Simulation summary

| Compound | Case | Functional | Si 2p3/2 XPS binding energy referred to the vacuum level of the surface before adsorption and calibrated to a single measured peak [eV] | Si 2p3/2 binding energy shift relative to the substrate peak [eV] | Si 2p3/2 CLS in the initial-state approximation, relative to the substrate peak [eV] | Relaxation contribution to the Si 2p3/2 chemical shift with respect to the substrate peak [eV] |
|---|---|---|---|---|---|---|
| F–Si(100)(2×1) with one Si–F bond per dimer atom | surface Si atom (bonded to F and 3 Si, and to N of the adsorbate; 1.3 Å below the adsorbate-free surface's top heavy atom) beside intact adsorbed N2H4, coverage 0.85 per nm² | r2SCAN ΔSCF on r2SCAN+rVV10 geometries | 106.90 | 1.35 | 0.95 | 0.40 |